{"compound": "orthorhombic Zr5Ge2Te2", "space_group": "No. 64", "method": "r²SCAN", "nearest neighbours (Ge–Ge) [Å]": 2.67, "nearest neighbours (Zr–Ge) [Å]": 2.76, "nearest neighbours (Zr–Te) [Å]": 2.94}
{"compound": "hexagonal Tl5Sr3Br12", "space_group": "No. 189", "method": "r²SCAN+rVV10", "nearest neighbours (Sr–Br) [Å]": 2.99, "nearest neighbours (Tl–Br) [Å]": 3.15}
{"compound": "Cs2HfCl2F4", "space_group": "C2/m", "method": "r²SCAN+rVV10", "nearest neighbours (Hf–F) [Å]": 1.99, "nearest neighbours (Hf–Cl) [Å]": 2.49, "nearest neighbours (Cs–F) [Å]": 3.12}
{"compound": "Cs2ReI4Cl2", "space_group": "C2/m", "method": "r²SCAN+rVV10", "nearest neighbours (Re–Cl) [Å]": 2.37, "nearest neighbours (Re–I) [Å]": 2.74, "nearest neighbours (Cs–Cl) [Å]": 3.67}
{"compound": "Sr2H3Br", "space_group": "P-3m1", "method": "r²SCAN", "nearest neighbours (Sr–H) [Å]": 2.42, "nearest neighbours (H–H) [Å]": 2.64, "nearest neighbours (Sr–Br) [Å]": 3.28}
{"compound": "TlBiW2O8", "space_group": "C2/c", "method": "r²SCAN", "nearest neighbours (W–O) [Å]": 1.79, "nearest neighbours (Bi–O) [Å]": 2.32, "nearest neighbours (Tl–O) [Å]": 2.85}
{"compound": "PrNdCu2O2S2", "space_group": "P4mm", "method": "r²SCAN", "nearest neighbours (Nd–O) [Å]": 2.32, "nearest neighbours (Pr–O) [Å]": 2.34, "nearest neighbours (Cu–S) [Å]": 2.40}
{"compound": "rhombohedral CsRb2BiI6", "space_group": "No. 146", "method": "r²SCAN+rVV10", "nearest neighbours (Bi–I) [Å]": 3.08, "nearest neighbours (Rb–I) [Å]": 3.59, "nearest neighbours (Cs–I) [Å]": 3.67}
{"compound": "Ca3Ag7Al2", "space_group": "R-3m", "method": "r²SCAN", "nearest neighbours (Ag–Al) [Å]": 2.67, "nearest neighbours (Ag–Ag) [Å]": 2.83, "nearest neighbours (Ca–Ag) [Å]": 3.29, "nearest neighbours (Ca–Al) [Å]": 3.29}
{"compound": "orthorhombic CsErCdTe3", "space_group": "No. 63", "method": "r²SCAN+rVV10", "nearest neighbours (Cd–Te) [Å]": 2.78, "nearest neighbours (Er–Te) [Å]": 3.09, "nearest neighbours (Cs–Te) [Å]": 3.82}
{"compound": "orthorhombic Ba2CuAu3", "space_group": "No. 69", "method": "r²SCAN", "nearest neighbours (Cu–Au) [Å]": 2.58, "nearest neighbours (Ba–Au) [Å]": 3.42}
{"compound": "orthorhombic V12Rh3Ir", "space_group": "No. 47", "method": "r²SCAN", "nearest neighbours (V–V) [Å]": 2.37, "nearest neighbours (V–Ir) [Å]": 2.65, "nearest neighbours (V–Rh) [Å]": 2.65}